An N atom (in a molecule with no bond to the surface; bonded to C and N; accepting 2 H bonds from O) of intact adsorbed 1,2,4-triazole on hydroxyl-covered (0001) face of alpha-Al2O3 bearing 15.3 bridged OH groups per square nanometre (θ = 0.73 nm⁻²) was studied in r2SCAN+rVV10, where its internuclear distance of the nitrogen-carbon bond equals 1.33 angstrom, its d(N–N) equals 1.35 angstrom, its shortest H-bond length H···A (accepted from O) equals 2.05 angstrom and its vertical distance above the highest heavy atom of the adsorbate-free surface equals 2.6 angstrom.
An N atom (in C4H13N2OTi; bonded to 2 C and Ti) of the adsorbed product of the step O-Ti(NMe2)3* + H2O → O-Ti(NMe2)2(OH)* + HNMe2 (earlier: Ti(NMe2)4 binds at O-H and loses NMe2 as HNMe2) on amorphous InGaZnO4 with 6.9 OH per nm² (coverage 0.86 per nm²) was studied in r2SCAN+rVV10 (remark: one small patch, and a learned potential made the glass; the surface is metastable, as it has a lower form; the product may have lower forms), where its internuclear distance of the nitrogen-carbon bond equals 1.45 angstrom, its internuclear distance of the nitrogen-titanium bond equals 1.88 angstrom and its vertical distance above the highest heavy atom of the adsorbate-free surface equals 2.4 angstrom.
An N atom (in C4H12NSi; bonded to 2 C and Si, and to Hf of the surface) of the adsorbed product of the step SiH2(NEt2)2 → SiH2(NEt2)* + NEt2* on bare monoclinic HfO2(-111) (coverage 0.76 per nm²) was studied in r2SCAN+rVV10 (remark: the product may have lower forms), where its internuclear distance of the nitrogen-carbon bond equals 1.49 angstrom, its internuclear distance of the nitrogen-silicon bond equals 1.78 angstrom, its N(adsorbate)-Hf(surface) bond distance equals 2.52 angstrom and its vertical distance above the highest heavy atom of the adsorbate-free surface equals 1.6 angstrom.
An N atom (bonded to C and W, and to Ti of the surface) of intact adsorbed W(NtBu)2(NMe2)2 on clean C54-TiSi2(001) (θ = 0.64 nm⁻²) was studied in r2SCAN+rVV10 (remark: the thin slab distorts; the surface is metastable, as it has a lower form; partly dissociated, with a bond stretched by over 18%; a bond of the surface opens), where its internuclear distance of the nitrogen-carbon bond equals 1.49 angstrom, its internuclear distance of the nitrogen-tungsten bond equals 2.04 angstrom, its N(adsorbate)-Ti(surface) bond distance equals 1.90 angstrom and its vertical distance above the highest heavy atom of the adsorbate-free surface equals 2.1 angstrom.
Within r2SCAN+rVV10, an N atom (in C9H17N2Zr; bonded to 2 C and Zr; accepting an H bond from N; one of 2 alike) of the adsorbed product of the step N-H* + ZrCp(NMe2)3 → N-Zr(C5H5)(NMe2)2* + HNMe2 on AlN(10-10) with 1 ML of NH2 on Al and 1 ML of H on N (1 ML = one per top-layer atom of that element) (θ = 1.08 nm⁻²) (remark: the product may have lower forms) is found to have an internuclear distance of the nitrogen-carbon bond of 1.45 angstrom, an internuclear distance of the nitrogen-zirconium bond of 2.18 angstrom, an acceptor···H separation in the H bond accepted from N–H of 2.18 angstrom and a vertical distance above the highest heavy atom of the adsorbate-free surface of 2.2 angstrom.
Within r2SCAN+rVV10, an N atom (bonded to 2 C and Hf, and to Ge of the surface; one of 2 alike) of intact adsorbed Hf(NMe2)4 on bare Ge(100) p(2×2) surface with tilted dimers (θ = 0.78 nm⁻²) is found to have an internuclear distance of the nitrogen-carbon bond of 1.48 angstrom, an internuclear distance of the nitrogen-hafnium bond of 2.33 angstrom, a N(adsorbate)-Ge(surface) bond distance of 2.02 angstrom and a vertical distance above the highest heavy atom of the adsorbate-free surface of 1.3 angstrom.
An N atom (bonded to 2 C, and to Si of the surface) of intact adsorbed pyridine on clean Si(111)-(2×2) adatom–rest-atom surface (θ = 0.65 nm⁻²) was studied in r2SCAN+rVV10 (remark: the real surface's full reconstruction is left out), where its internuclear distance of the nitrogen-carbon bond equals 1.41 angstrom, its N(adsorbate)-Si(surface) bond distance equals 1.81 angstrom and its vertical distance above the highest heavy atom of the adsorbate-free surface equals 0.7 angstrom.
Within RPBE at r2SCAN's lattice, the As–N complex (As_Si–N_i) in 4H-SiC (4H, q = +1, C1 defect symmetry) is found to have a bond length r(N–C) in the defect centre of 1.355 angstrom.